DFT results

Calculations on cubic intermetallic LiScSn [F-43m] with DFT (r2SCAN) yield a relative energy of the ZrBeSi-type form of -236 meV per atom.
Calculations on half-Heusler NiZrSi with DFT (r2SCAN) yield a relative energy of the ZrBeSi-type form of 41 meV per atom.